DFT results

crystal; symmetry; system; method; remark; result
CAsF5N2OTe2; P21/c, No. 14; -; SevenNet-0+D3(BJ) (machine-learned potential); doubtful: it relaxed to a cell whose proportions differ from the given one's by over 8%; K_0 14 GPa
Ag3LaGa2O6; C2/m, No. 12; +2% axial strain in the [100] direction; HSE06; -; theoretical band gap E_g 2.2 eV